First-principles data

compound, case, method, shortest Ti(adsorbate)-O(surface) bond length [Å], shortest O(adsorbate)-Ga(surface) bond length [Å], "shortest O-H···O hydrogen bond length, from surface H to acceptor O [Å]", largest change in titanium-oxygen bond length on adsorption [Å], largest change in carbon-oxygen bond length on adsorption [Å]
"Ti(OiPr)4 adsorbed on hydroxylated β-Ga2O3(010), with 5.8 terminal OH and 5.8 bridging OH per nm²", "coverage 0.49 per nm², intact", r2SCAN+rVV10, 2.08, 2.03, 1.75, 0.195, 0.027